First-principles data

1. a-InGaZnO4, O atom (bonded to 2 In, 1 Ga and 1 Zn; 3.99 Å from the defect) at an O vacancy (charge 0; the missing O was bonded to 1 In, 1 Ga and 2 Zn; nearest metals Ga at 1.5 Å, Zn at 1.7 Å, In at 2.3 Å, Zn at 2.6 Å and Zn at 3.3 Å): r²SCAN (remark: such values missed their lab check; a learned potential made the glass) ¹⁷O QCC (C_Q) -2.54 MHz, ηQ 0.88